DFT results

formula; symmetry; functional; result
triclinic Rh5CdZnIn37; P1; r²SCAN; "width of the hyperbolic range of photon energy 0.00 eV; chroma C* 1; lightness L* 88; redness a* 0.00; yellowness b* 1; least plasma energy over polarisations 2.40 eV"
orthorhombic Y2AsPo5; Amm2; r2SCAN+rVV10; "density 8.60 g/cm³; energy above competing phases 106 meV/atom; cohesive energy 3.78 eV/atom; states at Fermi level 0.44 per eV per atom"